First-principles data

the gas-phase ligand-exchange reaction Mo(CH2CHCH2)4 + Si2H6 → MoH(CH2CHCH2)3 + CH2CHCH2SiH2SiH3 was studied in PW6B95-D3(BJ)//ωB97X-D3(BJ) (remark: not checked against measurements), where its heat of reaction ΔH at 298 K equals 56.2 kJ mol⁻¹.

Within r2SCAN-D4//PBE0-D3(BJ), the gas-phase reaction CH3C(CH3)NCHCH2 → CH3C(CH3)NH + C2H2 (remark: not checked against measurements) is found to have a ΔH_rxn at 298 K of 164.1 kJ mol⁻¹.

Within CCSD(T)//ωB97X-D3(BJ), the gas-phase oxidative addition RhCp(CO) + H2S → RhHCp(SH)(CO) (remark: the same calculation in ωB97M-V missed its lab check on transition metals' reaction enthalpies) is found to have a heat of reaction ΔH at 298 K of -157.2 kJ mol⁻¹.

the gas-phase abstraction WOF4 + GeH3 → WOF3 + GeH3F was studied in ωB97M-V//ωB97X-D3(BJ) (remark: this method missed its lab check on transition metals' reaction enthalpies; strong spin-orbit coupling is left out), where its heat of reaction ΔH at 298 K equals 1.4 kJ mol⁻¹, its Gibbs free energy of reaction at 100 °C and 1 bar equals -10.3 kJ mol⁻¹, its Gibbs free energy of reaction at 200 °C and 1 bar equals -12.9 kJ mol⁻¹, its Gibbs free energy of reaction at 300 °C and 1 bar equals -15.5 kJ mol⁻¹ and its Gibbs free energy of reaction at 400 °C and 1 bar equals -17.9 kJ mol⁻¹.

Within ωB97M-V//ωB97X-D3(BJ), the gas-phase abstraction Pt(CH3)2(cod) + O → Pt(CH2)(CH3)(cod) + OH (cod: 1,5-cyclooctadiene) (remark: this method missed its lab check on transition metals' reaction enthalpies) is found to have a heat of reaction ΔH at 298 K of -24.8 kJ mol⁻¹, a Gibbs free energy of reaction at 100 °C and 1 bar of -36.2 kJ mol⁻¹, a Gibbs free energy of reaction at 200 °C and 1 bar of -39.5 kJ mol⁻¹, a Gibbs free energy of reaction at 300 °C and 1 bar of -43.0 kJ mol⁻¹ and a Gibbs free energy of reaction at 400 °C and 1 bar of -46.4 kJ mol⁻¹.

the gas-phase ligand-exchange reaction SiHCl2CH2CH3 + Zn(C2H5)2 → SiHCl(CH2CH3)2 + Zn(C2H5)Cl was studied in ωB97M-V//ωB97X-D3(BJ) (remark: not checked against measurements), where its heat of reaction ΔH at 298 K equals -74.7 kJ mol⁻¹, its Gibbs free energy of reaction at 100 °C and 1 bar equals -73.2 kJ mol⁻¹, its Gibbs free energy of reaction at 200 °C and 1 bar equals -72.8 kJ mol⁻¹, its Gibbs free energy of reaction at 300 °C and 1 bar equals -72.4 kJ mol⁻¹ and its Gibbs free energy of reaction at 400 °C and 1 bar equals -72.0 kJ mol⁻¹.

Within CCSD(T)//ωB97X-D3(BJ), the gas-phase conversion of W(CH3)4(NH2)2 to W(CH3)3(NH2)3 via protonolysis by NH3 with release of CH4 (remark: the same calculation in ωB97M-V missed its lab check on transition metals' reaction enthalpies) is found to have a heat of reaction ΔH at 298 K of -104.2 kJ mol⁻¹.

the gas-phase conversion of InH2F to InH3 via protonolysis by H2 with release of HF was studied in CCSD(T)//ωB97X-D3(BJ), where its heat of reaction ΔH at 298 K equals 65.1 kJ mol⁻¹.